Computed values

Crystal  Space group  Case  Functional  Result  measured
CuIn3  C2/m, no. 12  -  r2SCAN meta-GGA  D(E) averaged from about 0.2 eV below to about 0.2 eV above E_F 0.344 states/eV per atom; average band velocity magnitude at E_F 11.07 10⁵ m/s  -
Zr4MoC5  R-3m, no. 166  -  r2SCAN meta-GGA  D(E) averaged from about 0.2 eV below to about 0.2 eV above E_F 0.216 states/eV per atom  -
SnSiGe2  P3m1, no. 156  +2% (0001) biaxial strain  rSCAN  D(E) averaged from about 0.2 eV below to about 0.2 eV above E_F 0.049 states/eV per atom  -
BiSe  Fm-3m  -  PBE+D3(BJ)  D(E) averaged from about 0.2 eV below to about 0.2 eV above E_F 0.725 states/eV per atom; E − E(P-3m1) 144.0 meV per atom  -
Sn2Ge5Pb  P3m1  -  r2SCAN meta-GGA  D(E) averaged from about 0.2 eV below to about 0.2 eV above E_F 0.211 states/eV per atom  -
AlTaCo6  P4/mmm, no. 123  -  r2SCAN meta-GGA  D(E) averaged from about 0.2 eV below to about 0.2 eV above E_F 0.806 states/eV per atom; degree of spin polarisation around E_F -83.25 %; largest single-site spin moment (m_max) 1.549 Bohr magnetons  -
CoFe  Pm-3m  +2% uniaxial strain along [111], other dimensions held  WC  D(E) averaged from about 0.2 eV below to about 0.2 eV above E_F 0.741 states/eV per atom; degree of spin polarisation around E_F -61.75 %; largest single-site spin moment (m_max) 2.743 Bohr magnetons  unstrained CoFe (Pm-3m): ordered moment = 2.9 μB (for Fe)
Ag4CuInSn2  Pm, no. 6  -  TPSS  D(E) averaged from about 0.2 eV below to about 0.2 eV above E_F 0.301 states/eV per atom  -